Calculated properties

[RPBE ΔSCF on r²SCAN+rVV10 geometries] uncovered (110) face of tungsten, N atom (bonded to 2 C and Si, and to W of the surface) of intact adsorbed trimethyl(pyrrolidino)silane, coverage 0.88 per nm² (remark: not checked against measurements): core-level N 1s binding-energy shift (relative to N bonded to 2 C and Si in gaseous SiMe3(NC4H8), after adding the adsorbate-free surface's work function) = 0.73 eV
[r²SCAN-D4/SMD//B3LYP-D4 with no outer waters] binding of neutral C₅H₉NO₄ to [Zr(OH)₄(H₂O)₂] in water yielding [Zr(C₅H₈NO₄)(OH)₃(H₂O)] and 2 H₂O, ligand, in any protonation state: L-glutamate (remark: not checked against measurements, and ωB97M-V/SMD's mean absolute error on binding constants is 9.3 log units): common logarithm of the reaction equilibrium constant at 25 °C = 8.9